First-principles data

compound & space group & case & method & remark & result \\
\hline
La2CuSb4 & P-4m2 & - & DFT-r2SCAN & - & superconducting energy gap 0.022 meV; London penetration depth λL 50 nm; SC coherence length (ξ) 5500 nm; electronic heat capacity coefficient renormalised by electron-phonon coupling 8.3 mJ/(K² mol of formula units); DOS at EF summed over both spin channels 0.36 per eV per atom; Drude plasma energy 4.6 eV \\
L12 FeNi3 & - & evaluated at temperature T = 600 K & DFT-r2SCAN & metallic, and in good metals electrons carry most of the heat; by PBEsol, their part is 370 W/(m K) at 300 K; the lattice part leaves out scattering by electrons, so may be too high & κph 14 W/(m K); isotopically pure lattice thermal conductivity 15 W/(m K); lattice thermal conductivity κL for 100 nm grains 12 W/(m K); lattice thermal diffusivity 3.7 mm²/s; volumetric heat capacity at constant volume 3.73 MJ/(m³ K); heat-capacity-weighted anharmonic linewidth-to-frequency ratio in percent 1.2 \\